Computed values

[revPBE] AsGa, +1.5% isotropic strain within the (001) plane: lowest q = 0 optical phonon frequency ν_opt (minus sign if imaginary) = 245.1 1/cm
[SCAN] Co2PdRuSi8 in P4/mmm (remark: doubtful: it includes the strain energy of another functional's geometry): formation enthalpy = -0.35 eV atom⁻¹
[PBE] S2Sb2Te in I4_1md, lattice fixed to that of Ga2S2Te: average nearest-neighbour interatomic distance = 2.712 Å, mean distance between the antimony site and the 4 closest atoms = 2.775 Å
[PBEsol] IrNiPt2Si4 in Pm, +1.5% isotropic strain within the (100) plane: theoretical E_gap = 0.00 eV